First-principles data

When Be replacing C (Be_C) in 4H-SiC (P63mc) (4H polytype, charge -1, spin 1/2, on the quasi-cubic site of C, about Cs symmetry, nucleus: C with 4 Si at 1.86 to 1.90 Å, 3.19 Å from the atom with the most spin, mean of 2 alike) is calculated with r2SCAN on HSE06 geometries (remark: in a test radical the isotropic part was over 25% off the all-electron value), the isotropic ¹³C hyperfine coupling constant is 4.28 MHz and the axial component b of the carbon-13 hyperfine tensor (A∥ = a + 2b) is 1.88 MHz. When the B–O complex (B_C–O_C) in C (Fd-3m) (charge 0, spin 1/2, about Cs symmetry, nucleus: C with 4 C at 1.53 to 1.55 Å, 2.32 Å from the atom with the most spin, mean of 2 alike) is calculated with HSE06 hybrid DFT, the isotropic ¹³C hyperfine coupling constant is 41.8 MHz, the axial component b of the carbon-13 hyperfine tensor (A∥ = a + 2b) is 4.59 MHz, the spin density integrated over the atom's Voronoi cell is 0.039 electrons, the integrated s spin density inside the atomic PAW sphere is 0.006 electrons and the local p-channel spin population (PAW-sphere projection) is 0.021 electrons.